Simulation summary

According to rev-vdW-DF2, the reaction Ru(tmm)(CO)3* → Ru(CO)3* + tmm* on Ru(0001) precovered with 5.0 O per nm² (1.59 nm² cell, tmm: trimethylenemethane) (remark: this method missed its lab check on clean surfaces' barriers; DFT didn't follow the whole path; the clean surface's value is doubtful; it binds differently on the clean surface) has an energy of the transition state less that on the clean surface, both relative to the gas of 1.00 eV.